Calculated properties

Formula & Case & Method & Remark & Result \\
\hline
amorphous Ga2O3 & O atom (neighbours Ga at 1.78 Å (which has 4 O), Ga at 1.78 Å (4 O); 3.63 Å from the defect) at an O vacancy (charge 0; the missing O was bonded to 3 Ga; nearest metals Ga at 1.3 Å, Ga at 1.7 Å, Ga at 2.4 Å, Ga at 3.3 Å and Ga at 3.7 Å), 1 eV broadening, energy scale calibrated to ZnO's measured peak & LAK with a full core hole on r2SCAN geometries & not checked against measurements; a learned potential made the glass & maximum cross-section σ$_{max}$ of the 1st of 4 O K-edge absorption peaks 0.97 Mb; cross section at the 2nd of 4 maxima in the O K-edge NEXAFS 0.77 Mb; O K-edge XANES intensity at the top of peak 3 of 4 (as a cross section) 0.64 Mb; O K-edge absorption cross section at the 4th of 4 peaks 0.53 Mb \\
amorphous InGaZnO_x (In/Ga/Zn molar ratio 5/1/6) & O atom (neighbours Zn at 2.00 Å (which has 4 O), In at 2.04 Å (4 O), Zn at 2.05 Å (4 O)), defect-free quenched configuration #4, spectral broadening 1 eV, measured ZnO peak used as the energy calibration standard & r2SCAN with a full core hole & not checked against measurements; a learned potential made the glass & maximum cross-section σ$_{max}$ of the 1st of 3 O K-edge absorption peaks 1.03 Mb; cross section at the 2nd of 3 maxima in the O K-edge NEXAFS 0.73 Mb; O K-edge XANES intensity at the top of peak 3 of 3 (as a cross section) 0.45 Mb \\
InGaZnO$_{4}$ (amorphous, low density, 5.53 g/cm³) & O atom (neighbours Ga at 1.82 Å (which has 4 O), Zn at 1.99 Å (4 O), In at 2.10 Å (5 O)), defect-free quenched configuration #2, spectral broadening 1 eV, measured ZnO peak used as the energy calibration standard & LAK with a full core hole on r2SCAN geometries & not checked against measurements; a learned potential made the glass & maximum cross-section σ$_{max}$ of the 1st of 4 O K-edge absorption peaks 1.02 Mb; cross section at the 2nd of 4 maxima in the O K-edge NEXAFS 0.80 Mb; O K-edge XANES intensity at the top of peak 3 of 4 (as a cross section) 0.70 Mb; O K-edge absorption cross section at the 4th of 4 peaks 0.48 Mb \\
amorphous InGaZnO_x (In/Ga/Zn molar ratio 2/2/1) & O atom (neighbours Zn at 1.91 Å (which has 4 O), In at 2.14 Å (6 O), In at 2.18 Å (5 O), In at 2.25 Å (6 O)), defect-free quenched configuration #1, spectral broadening 1 eV, measured ZnO peak used as the energy calibration standard & r2SCAN with a full core hole & not checked against measurements; a learned potential made the glass & maximum cross-section σ$_{max}$ of the 1st of 3 O K-edge absorption peaks 0.80 Mb; cross section at the 2nd of 3 maxima in the O K-edge NEXAFS 0.94 Mb; O K-edge XANES intensity at the top of peak 3 of 3 (as a cross section) 0.42 Mb \\
amorphous In-Ga oxide (In:Ga = 1:1) & O atom (neighbours Ga at 1.82 Å (which has 4 O), In at 2.04 Å (4 O), In at 2.16 Å (5 O)), defect-free, quenched sample 2, rearranged to a lower form, 1 eV broadening, energy scale calibrated to ZnO's measured peak & r2SCAN with half a core hole & not checked against measurements; a learned potential made the glass & maximum cross-section σ$_{max}$ of the 1st of 3 O K-edge absorption peaks 1.13 Mb; cross section at the 2nd of 3 maxima in the O K-edge NEXAFS 0.95 Mb; O K-edge XANES intensity at the top of peak 3 of 3 (as a cross section) 0.51 Mb \\
amorphous In-Ga-Zn oxide (In:Ga:Zn = 1:1:2) & O atom (neighbours Ga at 1.80 Å (which has 4 O), Ga at 1.96 Å (6 O), In at 2.09 Å (5 O)), defect-free, quenched sample 2, 1 eV broadening, energy scale calibrated to ZnO's measured peak & r2SCAN with half a core hole & not checked against measurements; a learned potential made the glass & maximum cross-section σ$_{max}$ of the 1st of 4 O K-edge absorption peaks 1.03 Mb; cross section at the 2nd of 4 maxima in the O K-edge NEXAFS 0.92 Mb; O K-edge XANES intensity at the top of peak 3 of 4 (as a cross section) 0.91 Mb; O K-edge absorption cross section at the 4th of 4 peaks 0.57 Mb \\
amorphous InGaZnO_x (In/Ga/Zn molar ratio 2/1/1) & mean spectrum of 8 random O atoms, defect-free quenched configuration #2, spectral broadening 1 eV, measured ZnO peak used as the energy calibration standard & r2SCAN with half a core hole & not checked against measurements; a learned potential made the glass & maximum cross-section σ$_{max}$ of the 1st of 2 O K-edge absorption peaks 0.86 Mb; cross section at the 2nd of 2 maxima in the O K-edge NEXAFS 0.91 Mb \\
amorphous In-Ga-Zn oxide (In:Ga:Zn = 10:1:1) & O atom (neighbours In at 2.11 Å (which has 6 O), In at 2.12 Å (6 O), In at 2.14 Å (5 O), In at 2.32 Å (6 O); 3.54 Å from the defect) at an O vacancy (charge +2; the missing O was bonded to 3 In; nearest metals In at 1.9 Å, In at 2.2 Å, In at 2.6 Å, In at 3.5 Å and In at 3.7 Å), 1 eV broadening, energy scale calibrated to ZnO's measured peak & r2SCAN with a full core hole & not checked against measurements; a learned potential made the glass; the structure isn't a minimum in HSE06; includes a lasting rearrangement of the glass & maximum cross-section σ$_{max}$ of the 1st of 2 O K-edge absorption peaks 1.21 Mb; cross section at the 2nd of 2 maxima in the O K-edge NEXAFS 0.93 Mb \\